Q: What does DD-RSH-CAM give for Mn_i in anatase TiO2?
A: The Mn–O nearest-neighbour bond length for charge +7 is 1.79 angstrom, the Mn–O nearest-neighbour bond length for charge +4 is 1.78 angstrom, the Mn–O nearest-neighbour bond length for charge +3 is 1.83 angstrom and the Mn–O nearest-neighbour bond length for charge +1 is 1.99 angstrom.